{"compound": "cubic hafnium nitride", "space_group": "Fm-3m", "system": "free-standing (110) slab, 1.12 nm thick,, thickness of 7 atomic planes", "method": "DFT-r2SCAN", "remark": "magnetic here, unlike the bulk, perhaps spuriously", "relaxed interlayer spacing d_1,2 (layers numbered from the top) [Å]": 1.452, "relaxed interlayer spacing d_2,3 (layers numbered from the top) [Å]": 1.656, "relaxed interlayer spacing d_3,4 (layers numbered from the top) [Å]": 1.603}
{"compound": "W2N", "space_group": "I41/amd", "system": "free-standing 0.43 nm thick (100) film, 2 atomic layers", "method": "DFT-r2SCAN", "relaxed interlayer spacing d_1,2 (layers numbered from the top) [Å]": 2.086}
{"compound": "Al3Ir", "space_group": "P63/mmc", "system": "free-standing 0.83 nm thick (10-10) film, 7 atomic layers, both faces Al-terminated", "method": "DFT-r2SCAN", "relaxed interlayer spacing d_1,2 (layers numbered from the top) [Å]": 1.284, "relaxed interlayer spacing d_2,3 (layers numbered from the top) [Å]": 1.171, "relaxed interlayer spacing d_3,4 (layers numbered from the top) [Å]": 1.291}
{"compound": "tetragonal tantalum arsenide", "space_group": "I4₁md", "system": "free-standing (001) slab, 0.59 nm thick,, 4-atomic-layer slab, asymmetric termination, ordered F adsorption on the Ta-terminated top side at a coverage of 8.4 × 10¹⁴ atoms/cm²", "method": "DFT-r2SCAN", "relaxed interlayer spacing d_1,2 (layers numbered from the top) [Å]": 0.920, "relaxed interlayer spacing d_2,3 (layers numbered from the top) [Å]": 1.991, "relaxed interlayer spacing d_3,4 (layers numbered from the top) [Å]": 1.024}
{"compound": "Pt2Si", "space_group": "I4/mmm", "system": "free-standing 0.4 nm thick (001) film, 3 atomic layers, both faces Si-terminated", "method": "DFT-r2SCAN", "relaxed interlayer spacing d_1,2 (layers numbered from the top) [Å]": 1.430, "relaxed interlayer spacing d_2,3 (layers numbered from the top) [Å]": 1.430}